Calculated properties

| Crystal | Case | measured | Method | Result |
|---|---|---|---|---|
| Sb₄S₃Te₃ | 2D sheet, both in-plane lattice constants changed by +0.5% | - | DFT-PBE | ⟨d_NN⟩ 2.729 Å; z_max − z_min of the atomic positions 7.400 Å; distance from antimony to the closest atom in its first coordination shell 2.516 Å; d_max from Sb to its first coordination shell 3.226 Å |
| wurtzite CdS | - | bulk modulus 62.6 GPa (wurtzite) | DFT-PBE | compression modulus 54 GPa |